Simulation summary

| Compound | Symmetry | System | Method | Remark | Result |
|---|---|---|---|---|---|
| α-alumina | - | Cl at the O position paired with La at the Al position, charge 0, spin 1/2, about C1 symmetry, nucleus: Cl with 3 Al at 2.13 to 2.25 Å and 1 La at 2.61 Å, part of the defect, 2.61 Å from the atom with the most spin | DD-PBE0 on HSE06 geometries | this charge is never the stable one; the sign means little, as η is near 1 | ³⁵Cl quadrupole coupling constant 16.4 MHz |
| surface reaction WO(OH)Cl<sub>2</sub>(ads) + H(ads) → WOCl<sub>2</sub>(ads) + H<sub>2</sub>O(ads) on W(110) | - | - | rev-vdW-DF2 | this method missed its lab check; the path's real top is probably higher; only an estimate, as no saddle converged; further bonds break past the saddle; the top lies below the separated reactants or products | activation energy relative to the separately adsorbed reactants 1.18 eV |
| α-quartz silica | P3<sub>2</sub>21 | C at the O position paired with Li at an interstitial site, total magnetization (μB): 1 for q = +2, 2 for q = +1, metastable minimum for q = +2 | DD-r2SCAN | one charge is never the lowest (negative U); it has rearranged away from the named sites; the pair isn't bound at some charges; such values missed their lab check | ΔE<sub>rel</sub> at q = +2, initial geometry q = +1 1.80 eV; ΔE<sub>rel</sub> at q = +1, initial geometry q = +2 1.17 eV |
| 3C-silicon carbide | - | B at the Si position paired with a C-on-Si antisite defect, most stable configuration of each charge state | r2SCAN | the pair may not be bound; not checked against measurements | (-/0) acceptor level above the valence band 0.61 eV; linear pressure coefficient of ε(0/-1) − E<sub>VBM</sub> -15 meV/GPa; ∂(E<sub>CBM</sub> − ε(0/-1))/∂P 12 meV/GPa |
| an antiparallel bilayer of H-WTe2 on ZrS2 sliding from AbC AcA to AbC BaB stacking | - | sites lettered from the bottom, anions in capitals, strained to a common lattice | rev-vdW-DF2 | not checked against measurements; rough, as the gap is nearly or fully closed; sensitive to the choice of valence shells | interlayer binding energy (in AbC AcA stacking) 23.25 meV/Å²; sliding barrier (out of AbC AcA stacking) 38.10 meV per unit cell; sliding barrier per area (out of AbC AcA stacking) 3.415 meV/Å²; interlayer sliding barrier, starting from the AbC BaB stacking 2.32 meV per unit cell; peak interlayer shear stress (out of AbC AcA stacking) 616 MPa |
| diamond cubic silicon | - | Pt on a lattice site paired with Sn on a lattice site, charge -1, spin 1/2, about C1 symmetry, nucleus: Pt with 3 Si at 2.31 Å and 1 Sn at 2.56 Å, part of the defect and with the most spin | PBEsol on HSE06 geometries | transition-metal guests' couplings missed their lab check; not a gapped ground state in this method; sensitive to the k-mesh; much of the isotropic part may be the PAW potential's error; rough, as it's sensitive to the k-mesh; the orbital term is left out, and may be large | average of the three principal values of the ¹⁹⁵Pt hyperfine tensor -37.0 MHz |
| substrate-free HfO<sub>2</sub> film with a thickness of 6 cation layers, cut parallel to the (010) plane of the polar Pca21 crystal | - | polar axis: c, adsorbed HCl: 1 per face, cell area: 26 Å² | LDA on r2SCAN+rVV10 geometries | not checked against measurements; the bare film is only metastable | mean HCl uptake energy per molecule, relative to the adsorbate-free film (negative if downhill) -2.298 eV |
| N<sub>2</sub>O* → NO* + N* on Cp-precovered Ir(111) (1.9 Cp/nm²) | - | A = 1.61 nm² | optB88-vdW//rev-vdW-DF2 | the same calculation in rev-vdW-DF2 missed its lab check on clean surfaces' barriers; the layer has a lower arrangement that the search missed; the barrier may be too high, as the path starts above the reactants' lowest state; counts from the reactant's rearranged layer; the top may be too high, as its layer is in a higher form than the reactant's | reverse activation barrier from the separately adsorbed products 1.68 eV; E<sub>TS</sub> − E(gas-phase reactant) -0.17 eV |
| amorphous In-Ga-Zn oxide (In:Ga:Zn = 3:2:1) | - | O atom (bonded to 2 In and 1 Ga at 1.81 to 2.14 Å), defect-free, quenched sample 7 | r2SCAN | such values missed their lab check; a learned potential made the glass | ¹⁷O quadrupolar coupling constant C_Q 5.21 MHz; η<sub>Q</sub> 0.26 |
| interstitial oxygen near the interface between amorphous HfO<sub>2</sub> and the underlying amorphous InGaZnO<sub>4</sub> | - | distance 0.0 Å into a-HfO<sub>2</sub> from interface 1, bonding: 2 O (q = +2), 1 Ga + 1 Hf + 1 Zn (q = -2) | HSE06 | one site in one model; includes a wider rearrangement of the stack; the defect moves or rebonds away from this site; this method missed its lab check; includes rebonding | E − E<sub>V</sub> of amorphous InGaZnO<sub>4</sub> for the vertical +1 → 0 transition 3.36 eV; E(q = 0, geometry of q = +1) − E(q = 0, relaxed geometry) 2.25 eV; configuration coordinate displacement ΔQ for the +1/0 transition 19.6 amu^½ Å |
| diamond-cubic germanium | - | N on a lattice site paired with Sb on a lattice site, at the measured lattice, charge 0, atom: Ge with 1 N at 1.94 Å and 3 Ge at 2.44 to 2.53 Å, 1.9 Å from the defect | PBEsol ΔSCF on r2SCAN geometries | such values missed their lab check; one k-point can split like atoms by about 0.3 eV | Ge 2p core-level binding energy shift from the defect-free crystal 0.39 eV |
| bixbyite indium oxide | Ia-3 | Mg at the In position paired with N at the O position, charge +1, spin 1/2, on the In site with 6 O at a mean 2.19 Å, about C1 symmetry, nucleus: O with 1 Mg at 2.03 Å and 3 In at 2.13 to 2.23 Å, 3.16 Å from the atom with the most spin | r2SCAN on HSE06 geometries | in a test radical the isotropic part was over 25% off the all-electron value | ¹⁷O isotropic hyperfine coupling constant -7.64 MHz; anisotropic part b of the ¹⁷O hyperfine interaction (A∥ = a<sub>iso</sub> + 2b) -3.95 MHz |
| cubic boron nitride | F-43m | Ti at the B position, charge -1, spin 1, about Td symmetry, nucleus: Ti with 4 N at 1.89 Å, part of the defect and with the most spin | DD-PBE0 on HSE06 geometries | - | net spin within the atom's Voronoi cell 1.571 electrons |
| amorphous InZnO_x (In/Zn = 2/1) | - | O atom (bonded to 3 In and 1 Zn; 3.97 Å from the defect) at an O vacancy holding one H (charge -1; as H on metal; the missing O was bonded to 3 In; nearest metals In at 1.8 Å, In at 2.1 Å, In at 2.7 Å, In at 3.5 Å and In at 3.6 Å) | r2SCAN | such values missed their lab check; a learned potential made the glass; it may ionize in a larger cell; metals trap two of the electrons, and in HSE06 such forms are almost never as stable as charge +1 | ¹⁷O quadrupolar coupling constant C_Q 1.51 MHz; η<sub>Q</sub> 0.56 |
| SiH2Cl adsorbed on Si-terminated tetragonal MoSi2(112) precovered with 1.8 C6H6 per nm² | - | 1.65 nm² cell | optB88-vdW//rev-vdW-DF2 | the same calculation in rev-vdW-DF2 missed its lab check on clean surfaces | formation energy referenced to gas-phase SiH<sub>4</sub>, HCl and H<sub>2</sub> -1.64 eV |
| gaseous ZnMe2(SMe2) | - | name: (dimethyl sulfide)dimethylzinc | G0W0@ωB97X-D3(BJ)//ωB97X-D3(BJ) | not checked against measurements | vertical ionization energy from occupied level 2 (counted from the HOMO, degenerate levels as one) 8.9 eV; vertical ionization energy from occupied level 3 (counted from the HOMO, degenerate levels as one) 11.0 eV; vertical ionization energy from occupied level 4 (counted from the HOMO, degenerate levels as one) 12.2 eV; vertical ionization energy from occupied level 5 (counted from the HOMO, degenerate levels as one) 12.8 eV; vertical ionization energy from occupied level 6 (counted from the HOMO, degenerate levels as one) 13.1 eV; vertical ionization energy from occupied level 7 (counted from the HOMO, degenerate levels as one) 13.4 eV |
| adsorbate-free anatase TiO<sub>2</sub>(101) | - | reaction AlCl3 → AlCl2* + Cl* (dissociative adsorption), simulation cell of area 1.16 nm² | rev-vdW-DF2//r2SCAN+rVV10 | not checked against measurements | energy of adsorption of the unreacted species (exothermic taken as negative) -2.41 eV; final-state energy referenced to the separated reactants -2.27 eV; ΔE from isolated reactants to the product in its lowest-energy configuration found -2.44 eV |
| gaseous S(OH)2 | - | name: dihydroxosulfur | binary-encounter-Bethe (BEB) theory on G0W0 levels//ωB97X-D3(BJ) | not checked against measurements | ⟨σ<sub>ion</sub> v⟩ for Maxwellian electrons at kT_e = 2 eV 2.1e-16 m³/s; ⟨σ<sub>ion</sub> v⟩ for Maxwellian electrons at kT_e = 3 eV 1.6e-15 m³/s; ⟨σ<sub>ion</sub> v⟩ for Maxwellian electrons at kT_e = 5 eV 9.7e-15 m³/s; ⟨σ<sub>ion</sub> v⟩ for Maxwellian electrons at kT_e = 10 eV 4.9e-14 m³/s |
| monoclinic ZrO2 | P21/c | F on O's site next to Ti on Zr's site, charge 0, spin 1/2, on the O site with 3 Zr at a mean 2.09 Å, about C1 symmetry, nucleus: O with 1 Ti at 2.03 Å and 2 Zr at 2.05 to 2.11 Å, 2.03 Å from the atom with the most spin | PBEsol on HSE06 geometries | - | ¹⁷O isotropic hyperfine coupling constant 5.12 MHz; anisotropic part b of the ¹⁷O hyperfine interaction (A∥ = a<sub>iso</sub> + 2b) -1.64 MHz; e²qQ/h for ¹⁷O -1.22 MHz; net spin within the atom's Voronoi cell 0.015 electrons |
| wurtzite ZnO | P63mc | Mo on Zn's site, charge +2, spin 1, about C3v symmetry, nucleus: O with 1 Mo at 1.91 Å and 3 Zn at 2.05 to 2.13 Å, 1.91 Å from the atom with the most spin, mean of 3 alike | PBEsol on HSE06 geometries | - | ¹⁷O isotropic hyperfine coupling constant 0.46 MHz; anisotropic part b of the ¹⁷O hyperfine interaction (A∥ = a<sub>iso</sub> + 2b) -5.13 MHz; e²qQ/h for ¹⁷O 2.32 MHz; net spin within the atom's Voronoi cell 0.070 electrons |
| slab model of the monoclinic Hf<sub>0.5</sub>Zr<sub>0.5</sub>O<sub>2</sub> (101) surface (P21/c, free-standing, 8 cation layers) | - | Hf planes alternating with Zr planes, H<sub>2</sub>O coverage: 3 per 41 Å² cell on each face | one-shot HSE06 on r2SCAN+rVV10 orbitals and geometries | the same calculation in r2SCAN+rVV10 missed its lab check | surface formation energy (mean of both faces, relative to the crystal and free H2O at 0 K) 0.1 J/m2; mean H<sub>2</sub>O uptake energy per molecule, relative to the adsorbate-free film (negative if downhill) -1.353 eV |
| zinc-blende gallium antimonide | - | Ga vacancy, most stable configuration of each charge state | DD-r2SCAN | not checked against measurements | lowest eigenvalue of the elastic dipole tensor in charge state -2, with the Fermi level at the VBM (positive for lattice expansion) -11.6 eV; intermediate principal value of the elastic dipole tensor (positive = expansive) for charge state -2, Fermi level at the VBM -5.0 eV; largest principal value of the elastic dipole tensor in charge state -2 with the Fermi level at the VBM (positive for lattice expansion) -5.0 eV |
| oxidative addition reaction RhCl(CO)<sub>2</sub> + HF → RhHClF(CO)<sub>2</sub> in the gas phase | - | - | ωB97X-D3(BJ) | - | Δ<sub>r</sub>S(298 K, 1 bar) -137.5 J/(mol K); ZPE contribution to the enthalpy of reaction 3.9 kJ/mol |
| first transition state in the aqueous cleavage of the Si-O bond of SiF3-OH by H2PO4⁻ | - | 3 further explicit waters, etchant at 1 mol/L, associative path; at this point: Si-O forms | ωB97M-V/SMD//B3LYP-D4 | - | Wiberg bond index (WBI) for the Si-O bond to the departing group 0.87; IAO-derived charge of the silicon center 2.08 e; partial charge on the leaving oxygen from intrinsic atomic orbital analysis -0.94 e; Wiberg bond order of the Si–O bond being formed 0.13 |
| the reaction Rh(acac)(CO)2* → Rh(CH3C(O)CHC(CH2)O)(CO)2* + H* on Rh(211) precovered with 1.7 acac per nm² | - | 1.78 nm² cell, acac: acetylacetonate | harmonic transition-state theory on r2SCAN+rVV10//rev-vdW-DF2 | the same calculation in rev-vdW-DF2 missed its lab check on clean surfaces' barriers; the slab's lower magnetic state isn't used; may be too fast, as any rise to the separated fragments isn't counted | log10 of the forward rate constant in s⁻¹ at 200 °C 4.4; log10 of the forward rate constant in s⁻¹ at 300 °C 5.7; log10 of the forward rate constant in s⁻¹ at 400 °C 6.6 |
| amorphous indium gallium zinc oxide with an atomic ratio of In:Ga:Zn = 1:1:4 | - | Zn atom (bonded to 4 O; 2.79 Å from the defect) at interstitial H (charge -1; as a hydroxyl; nearest metals Zn at 2.4 Å, Ga at 2.6 Å, Zn at 2.6 Å, Ga at 2.7 Å and Zn at 2.8 Å) | r2SCAN | not checked against measurements; a learned potential made the glass; the structure isn't a minimum in HSE06; it may ionize in a larger cell; metals trap two of the electrons, and in HSE06 such forms are almost never as stable as charge +1; includes a lasting rearrangement of the glass; without the cell's charged background, about 0.2 eV higher per unit of positive charge; with the core hole its sign may differ | Zn 1s binding energy shift in the initial-state approximation, relative to the Zn mean in the pristine film 0.16 eV; ΔE<sub>B</sub>(Zn 1s, initial state) with respect to the same site in the defect-free cell 0.02 eV |
| HI on the Ru(0001) surface at a 2,3-dimethyl-1,3-butadiene precoverage of 1.3 molecules nm⁻² | - | 1.59 nm² cell, dmbd: 2,3-dimethylbutadiene | r2SCAN+rVV10//rev-vdW-DF2 | the same calculation in rev-vdW-DF2 missed its lab check on clean surfaces; an adsorbed state may be short-lived; the clean surface's cell may differ in width | change in adsorption energy relative to the clean surface (positive = weaker binding) 0.05 eV |
| ferroelectric Pca2_1 Hf<sub>0.5</sub>Zr<sub>0.5</sub>O<sub>2</sub>(001) film sandwiched between Nb-terminated NbN(111) electrodes under short-circuit conditions | - | 8 cation planes thick, ordered alloy, rock-salt NbN strained to fit the film, abrupt single-domain model, polarization counted from cubic fluorite, polarized from bottom to top, with one O moved from the film's outermost layer into the electrode at the bottom interface, one per 79 Å², neutral cell | PBEsol with a finer k-mesh on r2SCAN+rVV10 geometries | the same calculation in r2SCAN+rVV10 missed its lab check; an electrode reconstructed; the defect may be spread over several sites | net energy of relocating that O atom into the electrode 0.55 eV |
| rutile GeO2 | P42/mnm | As on Ge's site next to Si on Ge's site, charge 0, spin 1/2, about C2v symmetry, nucleus: Ge with 6 O at 1.86 to 1.91 Å, 3.48 Å from the atom with the most spin, mean of 2 alike | HSE06 | this charge is never the stable one; the isotropic part lacks core polarization | ⁷³Ge A-tensor principal component with the smallest absolute value -16.9 MHz; ⁷³Ge A-tensor principal component (second largest in magnitude) -16.9 MHz; largest-magnitude principal value of the ⁷³Ge hyperfine tensor -17.7 MHz |
| orthorhombic Ru<sub>2</sub>Si | Pnma | isolated [010] wire in vacuum, 0.79 nm in diameter,, 15 atoms per unit cell, composition Ru<sub>10</sub>Si<sub>5</sub> | r2SCAN | magnetic here, unlike the bulk, perhaps spuriously; functionals differ widely on its moments | maximum atomic magnetic moment 1.51 Bohr magnetons; lowest site magnetic moment (largest moment taken as positive) -0.24 Bohr magnetons; sum of local magnetic moments per 15-atom cell 4.69 Bohr magnetons |
| surface step Al(CH<sub>3</sub>)<sub>2</sub>* + CuCl* → Al(CH<sub>3</sub>)<sub>2</sub>Cl* + Cu* on the Al/Cu-terminated (001) surface of η2-CuAl, indexed with b < c < a | - | - | optB88-vdW//rev-vdW-DF2 | this method puts whole depositions too far uphill | ΔE of reaction with adsorbates at infinite separation -0.01 eV |
| amorphous InGaO_x (In/Ga = 1/1) | - | O atom (of a hydroxyl; neighbours Ga at 1.87 Å (which has 4 O), Ga at 1.88 Å (4 O); H at 1.014 Å; 1.01 Å from the defect) at interstitial H (charge +1; as a hydroxyl; nearest metals Ga at 2.3 Å, Ga at 2.4 Å, Ga at 2.7 Å, Ga at 2.8 Å and In at 2.9 Å) | LAK ΔSCF on r2SCAN geometries | a learned potential made the glass; without the cell's charged background, about 0.2 eV higher per unit of positive charge | XPS chemical shift ΔE<sub>b</sub> of the O 1s level relative to its mean in the defect-free film 2.18 eV |